{"formula": "Ni₂Co₅Mn", "sg": "I4/mmm, No. 139", "case": "on the lattice of MnCo5Pt2", "xc": "AM05", "D(E) averaged from about 0.2 eV below to about 0.2 eV above E_F [states/eV per atom]": 1.213, "spin polarization ratio near the Fermi energy [%]": -68.57, "largest single-site spin moment (m_max) [Bohr magnetons]": 3.198}
{"formula": "TaHf₂Se₃Te₃", "sg": "P3m1, No. 156", "case": "-1.5% biaxial strain in the (0001) plane", "xc": "r²SCAN", "D(E) averaged from about 0.2 eV below to about 0.2 eV above E_F [states/eV per atom]": 0.386}